First-principles data

SCAN predicts that Hf2TiW3C2 in P3m1 (+2.25% biaxial strain in the (0001) plane, other dimensions held) has a density of states within about 0.2 eV of the Fermi energy of 0.940 states/eV per atom.
LDA predicts that RhCoHgAl in No. 216 has a density of states within about 0.2 eV of the Fermi energy of 0.679 states/eV per atom, an average vF of 3.174 10⁵ m/s and a maximum local spin moment of 0.000 μB.
r²SCAN predicts that CuSn2Te3 in No. 71 ([100] axis strained by +3.6%, remaining dimensions unchanged) has a density of states within about 0.2 eV of the Fermi energy of 0.408 states/eV per atom, a ΔE vs. the undeformed cell of 8.482 meV/atom and a σ_uniaxial (tensile > 0) of 2.717 GPa.
MN15-L predicts that RbZrBr3 in No. 194 (in the unit cell of RbTiBr3) has a density of states within about 0.2 eV of the Fermi energy of 0.524 states/eV per atom.
GGA-PBEsol gives FeCo8 in No. 139 (uniaxial [100] strain of +1%) a density of states within about 0.2 eV of the Fermi energy of 1.054 states/eV per atom, a spin polarization around the Fermi energy of -69.53 %, a maximum local spin moment of 2.551 μB, a ΔE vs. the undeformed cell of 0.866 meV/atom and a σ_uniaxial (tensile > 0) of 2.710 GPa.
GGA-PBEsol predicts that B2 CoFe has a density of states within about 0.2 eV of the Fermi energy of 0.825 states/eV per atom, an average vF of 3.618 10⁵ m/s, a spin polarization around the Fermi energy of -62.20 %, a maximum local spin moment of 2.715 μB, a magnetocrystalline anisotropy energy (positive for an easy axis) of 0.000 meV/atom and a uniaxial magnetocrystalline anisotropy constant Ku (positive for easy axis) of 0.000 MJ/m³. Experimentally, CoFe (Pm-3m) has an ordered moment of 3.05 μB (ordered CsCl type, for Fe, approximate). Experimentally, Fe0.5Co0.5 (alloy) has a magnetic anisotropy constant of -0.0068 MJ/m³ (293 K, K1; composition in %).
LDA (VWN) predicts that ZrIrNiSn in R3m (-2.4% uniaxial strain along [11-20]) has a density of states within about 0.2 eV of the Fermi energy of 0.680 states/eV per atom and an average vF of 3.466 10⁵ m/s.
r²SCAN gives Ti5In3 in Cmmm a density of states within about 0.2 eV of the Fermi energy of 1.100 states/eV per atom, a modulus of rigidity (Hill average) of 49.35 GPa, an isotropic Young's modulus in the Voigt–Reuss–Hill (VRH) scheme of 128.4 GPa, a Poisson's ratio νH in the Hill approximation of 0.301, a longitudinal sound speed in the polycrystalline material of 5.158 km s⁻¹ and an isotropic aggregate VS of 2.751 km s⁻¹.
WC gives CuIrNiAl in No. 47 a density of states within about 0.2 eV of the Fermi energy of 0.429 states/eV per atom and an average vF of 3.783 10⁵ m/s.
LDA gives hcp copper (+4.5% isotropic strain within the (0001) plane) a density of states within about 0.2 eV of the Fermi energy of 0.310 states/eV per atom, an average vF of 9.621 10⁵ m/s and a ΔE vs. the undeformed cell of 37.67 meV/atom.
TM predicts that UIrGa5 in No. 123 (uniaxial [100] strain of +1.5%) has a density of states within about 0.2 eV of the Fermi energy of 0.510 states/eV per atom.
vdW-DF2 gives In3Ag2Co2Sb3 in No. 156 (at 4 GPa) a density of states within about 0.2 eV of the Fermi energy of 0.656 states/eV per atom.
WC predicts that BaPbTa2O6 in No. 123 (+2% isotropic strain within the (001) plane) has a density of states within about 0.2 eV of the Fermi energy of 0.353 states/eV per atom.
optB88-vdW+U predicts that Sn2HgSeTe2 in No. 139 has a density of states within about 0.2 eV of the Fermi energy of 0.299 states/eV per atom.
GGA-PBEsol predicts that V5RuSi2 in P-4m2 has a density of states within about 0.2 eV of the Fermi energy of 0.517 states/eV per atom, a modulus of rigidity (Hill average) of 137.8 GPa, an isotropic Young's modulus in the Voigt–Reuss–Hill (VRH) scheme of 345.0 GPa, a stiffness matrix element C11 of 415.8 GPa, a stiffness matrix element C12 of 141.5 GPa and a stiffness matrix element C13 of 124.7 GPa.
SCAN predicts that PdPt2AgO6 in No. 65 has a density of states within about 0.2 eV of the Fermi energy of 0.378 states/eV per atom.
r²SCAN gives Sn2BAs in No. 63 a density of states within about 0.2 eV of the Fermi energy of 0.410 states/eV per atom.
HISS predicts that Pd5AgSe in No. 123 has a density of states within about 0.2 eV of the Fermi energy of 0.332 states/eV per atom.
GGA-PBEsol predicts that WGe2 in Fddd has a density of states within about 0.2 eV of the Fermi energy of 0.459 states/eV per atom.
rev-vdW-DF2 predicts that AuCu2S2 in No. 139 has a density of states within about 0.2 eV of the Fermi energy of 0.202 states/eV per atom.
TASK gives La2Pt4InSn3 in No. 115 (remark: doubtful) a density of states within about 0.2 eV of the Fermi energy of 0.433 states/eV per atom.
LDA predicts that PtCo3Al4 in No. 123 (uniaxial [110] strain of +0.75%) has a density of states within about 0.2 eV of the Fermi energy of 0.343 states/eV per atom, a ΔE vs. the undeformed cell of 0.697 meV/atom and a σ_uniaxial (tensile > 0) of 1.953 GPa.
GGA-PBEsol gives TiV5Cr2 in No. 139 a density of states within about 0.2 eV of the Fermi energy of 1.540 states/eV per atom, an isotropic Young's modulus in the Voigt–Reuss–Hill (VRH) scheme of 105.4 GPa, a stiffness matrix element C11 of 300.3 GPa, a stiffness matrix element C12 of 151.2 GPa, a stiffness matrix element C13 of 149.1 GPa and a stiffness matrix element C33 of 298.0 GPa.
r²SCAN gives Cu4P2BrCl in I-4 a density of states within about 0.2 eV of the Fermi energy of 0.386 states/eV per atom.